Simulation summary

Compound & Case & Theory & Remark & Zn-O bond length (min) [Å] & Longest Zn–O bond length [Å] \\
\hline
hydroxylated wurtzite ZnO(0001) with a bridging OH density of 5.6 × 10¹⁴ cm⁻² & surface Zn atom (bonded to 4 O; 1.3 Å below the adsorbate-free surface's top heavy atom; one of 4 alike) beside intact adsorbed SiF4, coverage 0.92 per nm² & r²SCAN+rVV10 & the slab has an unscreened polarization field; a bond of the surface opens & 1.94 & 2.09 \\